Calculated properties

[DFT-PBEsol] Au3AgNi8 (P-6m2), in the Ni8AgIn3 lattice: total magnetic moment per atom = 0.31 μB per atom
[rigid-ion Morse (force field)] SnSi3O8 (C2), +3% biaxial strain in the (001) plane: average volume per atom = 15.9 Å³/atom
[DFT-r2SCAN] Ga3Ag2Sr (P6/mmm): a = 5.608 Å, c-axis lattice parameter = 4.439 Å, density = 7.040 g/cm3, mean distance to the closest neighbouring atom = 2.829 Å
[DFT-r2SCAN] CrSbF6 (R-3), in the MoSbF6 lattice: largest atomic spin magnetic moment = 2.872 Bohr magnetons